First-principles data

Ga4Al2Sb2PN3 (Pm) by DFT (r2SCAN) (remark: doubtful: it includes the strain energy of another functional's geometry) -> Ga4Al2P3N3–Ga4Al2Sb3N3 mixing energy (Pm endmembers as reference) 112.4 meV/atom